First-principles data

Compound	Symmetry	Case	Theory	Empty surface states below conduction bottom [eV]	Tensile surface stress averaged over directions [N/m]
Al4SiO8	C2/m	(010) surface, ending in Al4SiO8 over Al4SiO8	r²SCAN	1.80	1.0
MnF3	C2/c, No. 15	(100) slab, top layer a half layer of F, then F and Mn	r2SCAN+U	0.15	0.7
Y2Bi2O7	P21, No. 4	(10-1) slab, top layer O, then Bi	r²SCAN	0.26	1.7
La3SnO6	R-3, No. 148	(10-11) slab, top layer a half layer of Sn, then O	r²SCAN	0.17	0.0
antifluorite Be2C	-	(110) slab, top layer Be2C, then Be2C	r²SCAN	0.29	1.7
K3As	P63/mmc, No. 194	(10-11) slab, top layer K, then 2 K	r2SCAN+rVV10	0.20	0.3
YCrSeO6	P-31c, No. 163	(0001) slab, top layer a half layer of CrSe, then 3 O	r2SCAN+U	1.19	0.6
La5Si3N9	Cmce, No. 64	(110) slab, top layer a half layer of La4N4, then La	r²SCAN	0.83	-0.6